With HSE06, we obtain for tetragonal zinc rhenium nitride Zn₅Re₂N₈ (I4̄m2, #119) a computed smallest direct band-gap energy Eg,dir of 2.15 eV, a computed band-gap energy (incl. SOC) of 1.96 eV, a ρ_calc of 6.97 g/cm3 and a ΔE vs. competing phases of 75 meV per atom.

With HSE06, we obtain for triclinic zirconium tungsten oxide ZrW₂O₈ (P1̄, #2) a computed bandgap energy of 2.55 eV. As measured, ZrW2O8 (P213) has a band gap of 4.0 eV (powder).

With r2SCAN, we obtain for cubic IrCu₃ intermetallic (I4₁32, #214) a K0 of 208 GPa.

Calculations on a (010)-oriented orthorhombic Ba₂Sr₂O₇ surface (Pmma, #51) with r2SCAN+rVV10 (remark: from the mean of two faces 1.0 eV apart; about 0.8 eV more on a face of like energy; a learned potential puts a cut that couldn't be used 0.12 J/m² lower; the crystal distorts in a learned potential) yield an ionisation energy I at the semilocal level of 3.60 eV and a semilocal electron affinity χ = E_vac − EC of 0.16 eV.